| Formula | Space group | System | Functional | Surface energy per unit area [J/m²] |
|---|---|---|---|---|
| MgNiIr₅CdB₂ | P2/m | (201̄) slab, spin-unpolarized | r2SCAN | 2.0 |
| NaSrSiTe3 | C2/m | (001) surface | r2SCAN | 0.2 |